At the r²SCAN+rVV10 with HSE06 band edges level, arsenic on the indium site (AsIn) in calcium indium arsenide (Ca3In2As4) (space group Pnnm) (in the growth limit that most favours this defect) (remark: further charges may be stable) shows an energy of formation for net charge +2 with the electron chemical potential at the VBM of 1.20 eV, an energy of formation for net charge +1 with the electron chemical potential at the VBM of 1.04 eV, an energy of formation for net charge 0 with the electron chemical potential at the VBM of 1.09 eV, an energy of formation for net charge -1 with the electron chemical potential at the VBM of 2.03 eV and an energy of formation for net charge -2 with the electron chemical potential at the VBM of 2.81 eV. According to DFT-r2SCAN, a (011) slab of BaCuO2(O2) (space group P-1) (BaO-terminated, with O beneath) has a surface energy σ of 0.36 J/m². According to DFT-r2SCAN, a (101) slab of Ba-In compound BaIn4 (space group I4/mmm) (Ba-terminated, with In beneath and, on the other side, In-terminated, with In and In beneath) has an average surface energy of 0.63 J/m² and an average of the principal surface stresses (mean of both faces, tension positive) of 0.7 N/m. According to r²SCAN with HSE06 band edges, Pb vacancy in Pb5Ti5O14 (space group P1) (site 1a at 0.8 0.22 0.41, in the growth that favours it most) (remark: further charges may be stable; Its formation energy is below zero at every Fermi level, so either the crystal takes up this defect in bulk, or a competing phase that would limit it isn't listed) has a defect formation energy E^f for a mid-gap Fermi level of -0.18 eV. According to DFT-r2SCAN, a (100) slab of Mg-Rh-Pd compound Mg4RhPd (space group P4/mmm) (terminated by half a plane of Mg2Rh, with Mg2Pd beneath) has a mean of the two principal surface stresses (tension positive) of 1.0 N/m. At the r²SCAN+rVV10 level, chromium zirconium oxide (Cr2ZrO8) (space group P-3m1) shows a calculated single-layer band gap of 2.48 eV and a calculated smallest direct gap of the isolated layer of 2.49 eV. According to DFT-r2SCAN, a (010) slab of rubidium vanadium oxide (RbVO3) (space group Pbcm) (O-terminated, with Rb beneath) has an out-of-plane displacement of outer oxygen atoms (positive away from the slab centre) of 0.00 Å. At the DFT-r2SCAN level, the (10-11) surface of In2Ti5N3 (space group R-3m) (ending in In over Ti, Ti, N, N and Ti) shows a work function of 3.82 eV. According to DFT-HSE06, the complex formed by a carbon-for-silicon substitution and a boron-for-silicon substitution (CSi–BSi) in beta-Si3N4 (space group P63/m) has a binding energy for B_Si⁰ + C_Si⁺¹ ⇌ (B_Si-C_Si)⁺¹ (isolated defects minus complex) of 0.70 eV, a binding energy for B_Si⁰ + C_Si⁰ ⇌ (B_Si-C_Si)⁰ (isolated defects minus complex) of 0.55 eV, a binding energy for B_Si⁻¹ + C_Si⁰ ⇌ (B_Si-C_Si)⁻¹ (isolated defects minus complex) of -0.06 eV, a binding energy for B_Si⁻¹ + C_Si⁻¹ ⇌ (B_Si-C_Si)⁻² (isolated defects minus complex) of -0.17 eV and a binding energy for B_Si⁻¹ + C_Si⁻² ⇌ (B_Si-C_Si)⁻³ (isolated defects minus complex) of -0.77 eV. At the DFT-r2SCAN level, the (001) surface of LiEu2IrO6 (space group P21/c) (ending in half a plane of Eu2O2 over 2 O, LiIr, 2 O, Eu2O2 and 2 O) shows a work function of 3.25 eV. According to r²SCAN+U, a (2-1-14) slab of indium aluminum vanadium fluoride (InAlVF6) (space group P312) (F-terminated, with InAlVF4 beneath) has a mean of the two principal surface stresses (tension positive) of 0.1 N/m. According to DFT-HSE06, oxygen on the antimony site (OSb) in Sr3SbBO3 (space group P63/mmc) has a (0/+1) donor level above the valence band of 1.52 eV, a (0/+1) donor level below the conduction band of 1.41 eV, a (-1/0) acceptor level above the valence band of 2.27 eV and a (-1/0) acceptor level below the conduction band of 0.65 eV. According to r²SCAN with HSE06 band edges, Cd vacancy in Cu2CdSiSe4 (space group Pmn21) (remark: further charges may be stable) has a (-2/-1) double acceptor level above the valence band of 0.30 eV and a (-2/-1) double acceptor level below the conduction band of 1.27 eV. According to DFT-r2SCAN, a (001) slab of cerium thulium sulfide (Ce4Tm11S22) (space group C2/m) (S-terminated, with S beneath) (remark: 4f moments left out) has a m_loc of the uppermost Ce sites of 1.15 μB. At the DFT-r2SCAN level, the Ag-Au-Sn compound Ag6AuSn2 (space group C2/c) shows an E_form of 0.04 eV atom⁻¹. According to DFT-HSE06, a (010) slab of scandium vanadium oxide (Sc2V4O9) (space group P2/c) (terminated by 3 O, with 4 O beneath, from the bulk band edges) has a VBM depth below vacuum of 6.14 eV.